Simulation summary

Formula & Space group & System & Functional & Remark & Result \\
\hline
Rb4CsH5 & R-3m & - & DFT (PBEsol) & - & computed band gap 2.45 eV \\
BaCo2F6 & P-31m & +2.4% strain along the [11-20] axis, no transverse cell relaxation & MACE-MPA-0 (machine-learned potential) & without LO-TO splitting & highest zone-center phonon 397 cm⁻¹ \\